crystal & symmetry & theory & formation enthalpy [eV atom⁻¹] \\
\hline
Zr4CAs & Cmc21 & r²SCAN & -0.8 \\
RbKLi$_2$Mn$_4$As$_4$ & P4/nmm, tetragonal & r²SCAN & -0.7 \\
MgSnN$_2$ & P4$_1$2$_1$2, tetragonal & r²SCAN & -0.5 \\
GaClF2 & C2/m & r²SCAN+rVV10 & -2.4 \\
Mg2Pt3O8 & P4332 & r²SCAN & -1.3 \\
KNi$_{10}$Ge$_5$ & P4/mmm, tetragonal & r²SCAN & -0.2 \\
LiCr$_4$N$_5$ & R$\bar{3}$m, rhombohedral & r²SCAN & -0.7 \\
CaSb$_2$O$_6$ & P6$_3$/mcm, hexagonal & r²SCAN & -2.1 \\
SrLa$_6$Zr$_7$N$_{14}$ & R$\bar{3}$, rhombohedral & r²SCAN & -1.7 \\
Hf & I$\bar{4}$3d, cubic & r²SCAN & 0.1 \\
KMn2Fe8GaAs4 & P2/m & r²SCAN & -0.1 \\
Mg$_2$AsN$_3$ & Cmc2$_1$, orthorhombic & r²SCAN & -0.7 \\
NaLi5Ga8Sb2Te12 & P1 & r²SCAN & -0.7 \\
GaTe3 & P-3m1 & r²SCAN+D4 & -0.1 \\
Sc$_6$Ge$_2$CSe$_3$ & C2/m, monoclinic & r²SCAN & -1.4 \\
Zn$_2$AuInS$_4$ & R$\bar{3}$m, rhombohedral & r²SCAN & -0.8 \\